DFT results

Formula; Symmetry; Case; Theory; Remark; Work function φ [eV]
Au₄Rh (101) surface; I4/m, no. 87; 10.2-Å-thick slab; PBEsol; -; 5.39
CuIn₂La (100) surface; Cmcm, no. 63; 9.0-Å-thick slab; HISS; -; 3.57
NbSn (001) surface; Cmcm, no. 63; 11.1-Å-thick slab; optB88-vdW; -; 3.99
Zr2TaSnSe8; Pm; sheet, 1 layer; rVV10; -; 5.60
Heusler ErInPd₂ (110) surface; -; 4.7-Å-thick slab; BEEF-vdW; -; 3.32
beta-platinum(IV) oxide (100) surface; -; 6.7-Å-thick slab; PBEsol; -; 6.71
Ni3Cu2Al; P-3m1; (0001) surface, 6.2 Å film; LDA; -; 5.12
MgRh₂W (110) surface; P4/mmm, no. 123; 10.1-Å-thick slab; LDA; -; 4.67
Fe₃NiPt₂ (101) surface; P4/mmm, no. 123; 10.3-Å-thick slab; vdW-DF-cx; -; 4.36
Mo₄Ti (101̄1) surface; R3̄m, no. 166; 11.0-Å-thick slab; HSE06; -; 3.42
Ga₂Ir₂Ta₂Zr (101̄1) surface; R3̄m, no. 166; 3.7-Å-thick slab; r2SCAN+SOC; -; 4.64
AsBaCu (100) surface; I4₁md, no. 109; 11.0-Å-thick slab; rev-vdW-DF2; -; 3.25
Au5Cu; P4/mmm; (110) surface, 4.0 Å film; r2SCAN+SOC; -; 5.28
Bi₂Ca₃Sb (101̄0) surface; P6₃/mcm, no. 193; 14.3-Å-thick slab; SCAN+rVV10; doubtful; 3.91
Ti2V2CN3; R-3m; (11-20) surface, 4.4 Å film; r²SCAN; -; 3.79
Au₂SrZn₂ (100) surface; I4/mmm, no. 139; 6.3-Å-thick slab; optB86b-vdW; -; 3.80